Task: estimate the ωB97X-D3(BJ) result for the reaction of Sn(CH₃)₄ with PH₃ to form Sn(CH₃)₃(PH₂) and CH₄ in the gas phase.
Answer: reacting Sn-C bond length in reactant 1 2.14 angstrom, MBO(Sn–C) for the reacting bond in the first reactant 1.02, first reactant's Hirshfeld charge on tin 0.52 e, internuclear distance of the reacting H–P bond in the second reactant 1.42 angstrom and MBO(H–P) for the reacting bond in the second reactant 0.98